First-principles data

compound  space group  theory  result
Cs2InSb  No. 38  r2SCAN+rVV10  CBM effective mass 0.85 m_e
Cu2GaTeS2  No. 9  r2SCAN  elastic shear modulus 27.0 GPa; Young's modulus 72.2 GPa; negative ratio of transverse to axial strain 0.34; ρ 5.20 g/cm³; modulus of hydrostatic compression 73.1 GPa; universal anisotropy index A^U 0.93
Sc3Mg2Pd2  No. 12  r2SCAN  hyperbolic bandwidth 0.00 eV; average imaginary part of the interband relative permittivity (800–2500 nm) 39
YMgPt2Si2  No. 164  r2SCAN  density of states at the Fermi level with spin-orbit coupling 0.36 per eV per atom; E_coh with spin-orbit coupling 5.24 eV atom⁻¹
CaAu2Al  No. 62  r2SCAN  average Bader volume per Ca atom 13.7 Å^3; average Bader volume per Au atom 29.6 Å^3; average Bader volume per Al atom 8.9 Å^3
TiPtSi  No. 62  r2SCAN  intensity reflection coefficient at 450 nm 50 %; intensity reflection coefficient at 550 nm 50 %; intensity reflection coefficient at 633 nm 52 %; intensity reflection coefficient at 650 nm 53 %
RbK3In2Br6  No. 12  r2SCAN+rVV10 shifted to the HSE06 gap  absorption threshold for vertical transitions at α = 1 μm⁻¹ 3.86 eV; calculated absorption onset relative to the band gap 0.04 eV; absorption threshold for vertical transitions at α = 10 μm⁻¹ 4.25 eV; absorption coefficient at 589 nm from direct transitions 0.00 per μm; ideal solar cell efficiency for a 0.5 μm thick absorber with direct absorption only 0.2 %
Cs3Pb2US6  No. 12  r2SCAN+rVV10 shifted to the HSE06 gap  index of refraction at 589 nm for light polarized perpendicular to the ab-plane 2.39; RI at 589 nm (along b) 2.65; n_a(589 nm) 2.66
LiCu2AsS4  I-42m  r2SCAN  basal-plane hole effective mass 0.86 m_e; c-axis hole effective mass 0.95 m_e
Hf6MnPt2  No. 38  r2SCAN  J_s 0.004 T; spin polarization at E_F -7 %
K2NaPaSe4  No. 10  HSE06  calculated lowest direct bandgap 2.49 eV; calculated band gap with SOC 2.10 eV; calculated direct gap E_g,dir with spin-orbit coupling included 2.27 eV
Ba2GeS4  P21/m  r2SCAN+rVV10  average QTAIM charge of Ba 1.52 e; average QTAIM charge of Ge 1.39 e; average QTAIM charge of S -1.11 e